First-principles data

Within r2SCAN+rVV10, the Sn2HfS4(20-1) surface [C2/m, #12] is found to have a surface energy of 0.17 J/m².
the Al3Lu2C3N(10-10) surface [P6_3/mmc, #194] was studied in r2SCAN, where its surface energy equals 1.88 J/m².
Within r2SCAN, the Cd2SeS(100) surface [P-4m2, #115] is found to have a surface energy of 0.41 J/m².
Within r2SCAN+rVV10, the Ga2GeSbAs(010) surface [Imm2, #44] is found to have a surface energy of 0.75 J/m².
the SnGaInCdN4(110) surface [Pc, #7] was studied in r2SCAN+rVV10, where its surface energy equals 1.55 J/m².
Within r2SCAN, the Ta2AgKSi4O14(100) surface [P2_1, #4] is found to have a surface energy of 1.05 J/m².
Within r2SCAN+rVV10, the (11-1) surface of PbSn2GeTe4 [Pm] (remark: perhaps lowered by a distortion) is found to have a surface energy of 0.37 J/m².
Within r2SCAN, the Tc4ZrSc(10-10) surface [P6_3mc, #186] is found to have a surface energy of 2.43 J/m².
Within r2SCAN, the SnCu2Mg(10-13) surface [P6_3/mmc, #194] is found to have a surface energy of 0.81 J/m².
the Al5AsP4(010) surface [Cmc2_1, #36] was studied in r2SCAN+rVV10, where its surface energy equals 1.01 J/m².
Within r2SCAN, the GaZnCu2Si2P3S3(11-21) surface [P3_1, #144] (remark: may be polar) is found to have a surface energy of 0.87 J/m².
Within r2SCAN, the VGa3O7(02-21) surface [R3m, #160] (remark: may be polar) is found to have a surface energy of 1.21 J/m².
The (111) surface of α-cristobalite SiO2 [P41212] was studied in r2SCAN, where its surface energy equals 2.03 J/m². As measured, SiO2 (phase not stated) has a mean surface energy of 0.307 J/m² (silica).
Within r2SCAN+rVV10, the BeLiP(001) surface [P4/nmm, #129] is found to have a surface energy of 0.55 J/m².
The (01-12) surface of Al3Si2 [R-3m] was studied in r2SCAN, where its surface energy equals 0.80 J/m².
the Ru3Ti3AsP2(120) surface [Pnma, #62] was studied in r2SCAN+rVV10, where its surface energy equals 2.32 J/m².
The (001) surface of Cs4CaP [P4/nmm] was studied in r2SCAN, where its surface energy equals 0.05 J/m².
the NiFe2(105) surface [I4/mmm, #139] was studied in r2SCAN, where its surface energy equals 2.33 J/m².
Within r2SCAN, the BeCl2(110) surface [I-43m, #217] is found to have a surface energy of 0.22 J/m².
The (10-11) surface of PbSb2O6-type SrSb2O6 [P-31m] was studied in r2SCAN, where its surface energy equals 0.99 J/m².
the GaY3N(310) surface [Pm-3m, #221] was studied in r2SCAN, where its surface energy equals 1.40 J/m².
the PdTlF5(100) surface [P2_12_12_1, #19] was studied in r2SCAN, where its surface energy equals 0.11 J/m².
Within r2SCAN, the Co3P(021) surface [Cmcm, #63] is found to have a surface energy of 2.01 J/m².
Within r2SCAN, the ScMgLiTeSe2(11-20) surface [R3m, #160] is found to have a surface energy of 0.60 J/m².
The (111) surface of Fe14GaAl [Cmmm] was studied in r2SCAN, where its surface energy equals 2.30 J/m².
Within r2SCAN, the Ga7ScN8(021) surface [Cm, #8] is found to have a surface energy of 1.72 J/m².
the Ge3SiS8(001) surface [Cc, #9] was studied in r2SCAN+rVV10, where its surface energy equals 0.14 J/m².
the Al2PtRu(001) surface [P4/mmm, #123] was studied in r2SCAN, where its surface energy equals 2.28 J/m².
Within r2SCAN, the ZnB2Se4(102) surface [I-4, #82] is found to have a surface energy of 0.42 J/m².
Within r2SCAN, the Sn2Ba6NH(110) surface [Fm-3m, #225] is found to have a surface energy of 0.59 J/m².
Within r2SCAN, the (001) surface of FeAl2Si [P42/mnm] is found to have a surface energy of 1.61 J/m².
the HfBaTe3(001) surface [Pnma, #62] was studied in r2SCAN, where its surface energy equals 0.40 J/m².